Computed values

Compound & Space group & Functional & Imaginary part of the interband dielectric function at 0.5 eV & Imaginary part of the interband dielectric function at 0.75 eV & Imaginary part of the interband dielectric function at 1 eV & Imaginary part of the interband dielectric function at 1.25 eV & Imaginary part of the interband dielectric function at 1.5 eV & Imaginary part of the interband dielectric function at 2 eV \\
\hline
orthorhombic Ca$_{3}$Rh$_{8}$B$_{6}$ & Fmmm, #69 & DFT-r2SCAN & 31 & 24 & 25 & 25 & 24 & 16 \\